Pd5Cu (Cmmm), +1.5% biaxial strain in the (001) plane, other dimensions held / r²SCAN / average nearest-neighbour interatomic distance: 2.727 Å / d_min(Cu–first shell): 2.733 Å / longest Cu–X distance (X = first-shell neighbor): 2.750 Å
Pb3Au2Zn2P4 (P-3m1), +1.2% shear strain between [11-20] and [0001] / r²SCAN / average nearest-neighbour interatomic distance: 2.627 Å / d_min(Pb–first shell): 3.067 Å / longest Pb–X distance (X = first-shell neighbor): 3.582 Å
Nb4Co3Ni3Cu2 (Pm), +1.6% biaxial strain in the (001) plane, other dimensions held / r²SCAN / average nearest-neighbour interatomic distance: 2.504 Å / d_min(Nb–first shell): 2.734 Å / longest Nb–X distance (X = first-shell neighbor): 3.029 Å
BaMn2Ge2 (I4/mmm), +2% biaxial strain in the (001) plane, other dimensions held / GGA-PBEsol / average nearest-neighbour interatomic distance: 2.618 Å / d_min(Ge–first shell): 2.412 Å / longest Ge–X distance (X = first-shell neighbor): 2.412 Å
ZnP2 (R3m), on the lattice of HgP2 / r2SCAN+rVV10 / average nearest-neighbour interatomic distance: 2.588 Å / average of the 12 shortest interatomic distances from the Zn site: 3.444 Å
Cr2AgSe4 (Fd-3m), spins tetrahedral / GGA-PBEsol / average nearest-neighbour interatomic distance: 2.498 Å
eta-AuSn4 (Ccce), +3.6% shear strain between [001] and [100] / r²SCAN / average nearest-neighbour interatomic distance: 2.885 Å / d_min(Sn–first shell): 2.871 Å / longest Sn–X distance (X = first-shell neighbor): 3.096 Å
YMnPdP2 (I-4m2), on the lattice of YMnNiP2 / GGA-PBEsol / average nearest-neighbour interatomic distance: 2.389 Å / average of the 4 shortest interatomic distances from the Pd site: 2.282 Å
L12 VCo3, +3% biaxial strain in the (111) plane, other dimensions held / r²SCAN / average nearest-neighbour interatomic distance: 2.483 Å / d_min(Co–first shell): 2.483 Å / longest Co–X distance (X = first-shell neighbor): 2.532 Å
BaPbAl4S8 (P422), +3% biaxial strain in the (100) plane, other dimensions held / HSE / average nearest-neighbour interatomic distance: 2.405 Å / d_min(Al–first shell): 2.261 Å / longest Al–X distance (X = first-shell neighbor): 2.294 Å
RuN3O3I (P63mc), on the lattice of RuN3O3Br / HSE06+D3 / average nearest-neighbour interatomic distance: 1.422 Å / average distance from the I site to the atoms in its nearest-neighbour shell: 2.663 Å
Zn4S2SeTe (P3m1), +2% uniaxial strain along [0001], other dimensions held / r²SCAN / average nearest-neighbour interatomic distance: 2.413 Å / d_min(S–first shell): 2.345 Å / longest S–X distance (X = first-shell neighbor): 2.415 Å
IrRu5 (Cmmm), -3% biaxial strain in the (001) plane, other dimensions held / r²SCAN / average nearest-neighbour interatomic distance: 2.598 Å / d_min(Ru–first shell): 2.587 Å / longest Ru–X distance (X = first-shell neighbor): 2.655 Å
Cu4Ag2PdIn3Sn2 (Pm), +3% uniaxial strain along [001], other dimensions held / r²SCAN / average nearest-neighbour interatomic distance: 2.615 Å / d_min(Sn–first shell): 2.557 Å / longest Sn–X distance (X = first-shell neighbor): 3.320 Å
Ga2TeS (P-3m1), +1.6% uniaxial strain along [1-100], other dimensions held / HSE06+D3 / average nearest-neighbour interatomic distance: 2.468 Å / d_min(S–first shell): 2.413 Å / longest S–X distance (X = first-shell neighbor): 2.432 Å
LiZrCoSi (F-43m), on the lattice of LiZrIrSi / GGA-PBEsol / average nearest-neighbour interatomic distance: 2.665 Å / average of the 8 shortest interatomic distances from the Co site: 2.665 Å
Ta2C3 (Cmcm), on the lattice of Ta2B3 / r²SCAN / average nearest-neighbour interatomic distance: 1.847 Å / average distance from the C site to the atoms in its nearest-neighbour shell: 1.902 Å
Ru2Co2Ni5 (C2/m), on the lattice of Fe2Co2Ni5 / GGA-PBEsol / average nearest-neighbour interatomic distance: 2.436 Å / average of the 12 shortest interatomic distances from the Ru site: 2.466 Å
Ge2Si (P63/mmc), on the lattice of Ni2Si / r²SCAN / average nearest-neighbour interatomic distance: 2.312 Å / average distance from the Ge site to the atoms in its nearest-neighbour shell: 2.500 Å
Cs2NaIrCl6 (Fm-3m), on the lattice of Cs2AgIrCl6 / HSE / average nearest-neighbour interatomic distance: 2.659 Å / average of the 6 shortest interatomic distances from the Na site: 2.791 Å
Ta3Ti2W3 (Immm), +1.6% uniaxial strain along [001], other dimensions held / r²SCAN / average nearest-neighbour interatomic distance: 2.744 Å / d_min(W–first shell): 2.703 Å / longest W–X distance (X = first-shell neighbor): 2.836 Å
FeCo4Si (C2/m), on the lattice of FeCo4Ga / GGA-PBEsol / average nearest-neighbour interatomic distance: 2.378 Å / average of the 14 shortest interatomic distances from the Si site: 2.570 Å
CuC2N3 (Cmcm), +2% uniaxial strain along [001], other dimensions held / HSE06+D3 / average nearest-neighbour interatomic distance: 1.291 Å / d_min(Cu–first shell): 1.812 Å / longest Cu–X distance (X = first-shell neighbor): 1.812 Å
FeNi7B4 (Cmm2), +4.5% shear strain between [001] and [010] / GGA-PBEsol / average nearest-neighbour interatomic distance: 2.097 Å / d_min(Ni–first shell): 2.086 Å / longest Ni–X distance (X = first-shell neighbor): 2.710 Å